DFT results

[r2SCAN+SOC] tetragonal Mg14InSn [P4/mmm, No. 123], substitutional cadmium impurity at the magnesium site (site 2 of 5), 1 in 28: mean density of states in a window of roughly ±0.4 eV centred on EF = 0.373 states/eV per atom
[DFT-r2SCAN] tetragonal TaAu5 [P4/mmm, No. 123], neutral gold vacancy defect (site 3 of 3), 24-atom cell: mean density of states in a window of roughly ±0.4 eV centred on EF = 0.462 states/eV per atom
[TM] Sc2FeAu [P4/mmm], neutral Sc vacancy, 32-atom cell: mean density of states in a window of roughly ±0.4 eV centred on EF = 0.598 states/eV per atom
[r2SCAN+rVV10] A15 Mo3Pt [Pm-3n, No. 223], substitutional nickel impurity at the platinum site, 1 in 8: mean density of states in a window of roughly ±0.4 eV centred on EF = 0.961 states/eV per atom
[HSE12s] tetragonal SrRh4Si3 [P4/mmm, No. 123], neutral silicon vacancy defect (8-fold site), 32-atom cell: mean density of states in a window of roughly ±0.4 eV centred on EF = 0.311 states/eV per atom
[optPBE-vdW] tetragonal MgLa2Zn3Al4 [P-4m2, No. 115]: mean density of states in a window of roughly ±0.4 eV centred on EF = 0.350 states/eV per atom
[DFT-r2SCAN] hexagonal Ta2NbN3 [P63/mmc, No. 194]: mean density of states in a window of roughly ±0.4 eV centred on EF = 0.261 states/eV per atom
[optB88-vdW] tetragonal YNb2Pd9 [P4/mmm, No. 123], neutral niobium vacancy defect, 24-atom cell: mean density of states in a window of roughly ±0.4 eV centred on EF = 0.404 states/eV per atom